DFT results

tetragonal (P42/nmc) ZrO2 with Gd on 12.5% of the cation sites and compensating vacancies on 3.12% of the O sites, clamped to the polar phase's (001) plane at +2% biaxial strain, in its own lowest orientation, one quasi-random Zr28Gd4O62 cell
functional: r2SCAN+rVV10
remark: the tetragonal cell is distorted, and is tetragonal only on average
average AIM (Bader) charge of Gd: 2.22 e
average AIM (Bader) charge of Zr: 2.68 e
average AIM (Bader) charge of O: -1.35 e

orthorhombic antipolar HfO2 (space group No. 61, Pbca) containing gadolinium on 12.5% of its cation sites and charge-balancing oxygen vacancies on 3.12% of its O sites, clamped to the polar phase's (111) plane at 0% biaxial strain, in its own lowest orientation, one quasi-random Hf28Gd4O62 cell
functional: r2SCAN+rVV10
average AIM (Bader) charge of Gd: 2.21 e
average AIM (Bader) charge of Hf: 2.72 e
average AIM (Bader) charge of O: -1.37 e

non-polar orthorhombic (Pbcn) HfO2 with Gd on 6.25% of the cation sites and compensating vacancies on 1.56% of the O sites, clamped to the polar phase's (111) plane at +3% biaxial strain, in its own lowest orientation, one quasi-random Hf30Gd2O63 cell
functional: r2SCAN+rVV10
average AIM (Bader) charge of Gd: 2.22 e
average AIM (Bader) charge of Hf: 2.73 e
average AIM (Bader) charge of O: -1.37 e

antipolar orthorhombic (Pbca) Hf0.25Zr0.75O2 with Gd on 12.5% of the cation sites and compensating vacancies on 3.12% of the O sites, stress-free, one quasi-random Zr21Hf7Gd4O62 cell
functional: r2SCAN+rVV10
average AIM (Bader) charge of Gd: 2.21 e
average AIM (Bader) charge of Zr: 2.68 e
average AIM (Bader) charge of Hf: 2.72 e
average AIM (Bader) charge of O: -1.36 e